DFT results

- amorphous SiO2 with a free OH coverage of 1.4 per nm², ligand transfer O* + TiF4 → O-TiF3* + F*, which hands F to a top Si atom (originally bonded to 4 O), surface area of 1.45 nm² per cell: HSE06-D3(BJ)//r2SCAN+rVV10 (remark: not checked against measurements; one patch of a glass that a learned potential made; the site is in a strained three-membered ring; the surface is metastable, as it has a lower form) ΔE_ads before reaction (negative if bound) -0.95 eV, reaction energy relative to the separated reactants -2.00 eV
- wurtzite GaN with Zn on 6.25% of the cation sites and compensating vacancies on 2.08% of the N sites, σ = 0, Ga45Zn3N47 SQS (one configuration), homogeneous P reversal, wurtzite → h-BN-like → inverted wurtzite: HSE06 on r2SCAN+rVV10 geometries calculated energy band gap (at the transition state) 1.62 eV
- amorphous indium gallium zinc oxide with an atomic ratio of In:Ga:Zn = 2:1:1, O atom (bonded to 3 In and 1 Zn; 2.67 Å from the defect) at interstitial H (charge -1; as H on metal; nearest metals Zn at 1.6 Å, In at 1.8 Å, In at 3.2 Å, In at 3.4 Å and Ga at 3.5 Å): DFT-r2SCAN (remark: not checked against measurements; a learned potential made the glass; usually not the lowest form at this charge; includes a lasting rearrangement of the glass; without the cell's charged background, about 0.2 eV higher per unit of positive charge; with the core hole its sign may differ) initial-state O 1s core-level binding energy shift relative to the O average in the defect-free film -0.38 eV, defect-induced initial-state shift in the O 1s binding energy of the same atom -0.31 eV
- substitutional F at the O site in a-InGaZnO with In:Ga:Zn = 1:3:2, in place of an O atom that had two Ga neighbors at 1.84 and 1.85 Å and one Zn neighbor at 1.99 Å: HSE06 (relaxed in HSE06) (remark: a learned potential made the glass; not checked against measurements; one site in one model; the ion has left its site, so it's more like an interstitial near a neutral vacancy) Ec − ε(-/+) -0.16 eV
- isolated neutral Mg–Cs atom pair, zero of energy at infinitely separated atoms, lowest electronic state obtained: scalar-relativistic MP2 (remark: not checked against measurements) interatomic potential energy U(r) at r = 0.2 Å 11420.1 eV, interatomic potential energy U(r) at r = 0.25 Å 7052.9 eV, interatomic potential energy U(r) at r = 0.3 Å 4702.0 eV, interatomic potential energy U(r) at r = 0.35 Å 3262.4 eV, interatomic potential energy U(r) at r = 0.4 Å 2305.4 eV, interatomic potential energy U(r) at r = 0.45 Å 1673.6 eV
- N2H4 adsorbed on Ru(0001) precovered with 0.6 cymene per nm², 1.59 nm² cell, cymene: p-cymene: rev-vdW-DF2 (remark: this method missed its lab check on clean surfaces; the clean surface's cell may differ in width) shift in adsorption energy vs. the clean surface (positive if weaker) 0.27 eV
- interstitial H near the interface of amorphous HfO2 on amorphous SiO2, 3.8 Å into the amorphous HfO2 from interface 1, bonded to 1 O at charge +1, bonded to 3 Hf at charge -1: TASK (remark: one site in one model; a metastable level in HSE06; the same calculation in HSE06 missed its lab check) 0/-1 trap level above the valence band edge of amorphous HfO2 1.12 eV
- a shorted capacitor of polar (Pca21) Hf0.5Zr0.5O2 (001) between N-ended WN(0001) electrodes, 8 cation planes thick, ordered alloy, NiAs-type WN strained to fit the film, abrupt single-domain model, polarization counted from cubic fluorite: PBEsol in Quantum ESPRESSO on r2SCAN+rVV10 geometries (remark: not checked against measurements; the electrode is strained by up to 7.2%; the relaxation didn't fully converge; an electrode reconstructed) through-thickness electric field in the film (positive along P, negative against it) 8.0 MV/cm
- clean Si(001) 2×1, reaction GeH4(g) → GeH3* + H* (dissociative adsorption; GeH3 goes to the P atom and H to the Si atom) at the two atoms of one dimer (bare Si and bare P), A = 2.36 nm² per surface cell: transition-state theory on rev-vdW-DF2//r2SCAN+rVV10 (remark: r2SCAN+rVV10 missed its lab check on barriers) log10 r (r in s⁻¹ per free site), from the gas phase at 1 Torr and 400 °C 1.6, log10 r (r in s⁻¹ per free site), from the gas phase at 1 Torr and 600 °C 2.0, log10 r (r in s⁻¹ per free site), from the gas phase at 1 Torr and 800 °C 2.3, log10 r (r in s⁻¹ per free site), from the gas phase at 1 Torr and 1000 °C 2.5, log10 of the rate constant in s⁻¹ from the adsorbed state at 400 °C 10.0
- the gas-phase ligand exchange Cu(acac)2 + SiH2Cl2 → Cu(acac)Cl + SiH2ClOC(CH3)(CHC(CH3)(O)), acac: acetylacetonate: PW6B95-D3(BJ)//ωB97X-D3(BJ) (remark: not checked against measurements) activation enthalpy at 298 K relative to the separated reactants on the doublet surface 39.6 kJ mol⁻¹
- SiH2(NEt2)2 adsorbed on bare bixbyite Y2O3(111), molecular adsorption, coverage 0.52 nm⁻²: HSE06-D3//r2SCAN+rVV10 (remark: not checked against measurements) binding energy to the surface (negative if bound) -2.70 eV
- monoclinic HfO2 (P21/c), As on Hf's site, charge -2, spin 1/2, about C1 symmetry, nucleus: Hf with 7 O at 1.96 to 2.27 Å, 3.29 Å from the atom with the most spin: DD-PBE0 on HSE06 geometries (remark: this charge is never the stable one; the isotropic part lacks core polarization) Hf-177 isotropic HFCC 5.41 MHz, ¹⁷⁷Hf dipolar HFC A_dip (A∥ = A_iso + 2A_dip) 0.90 MHz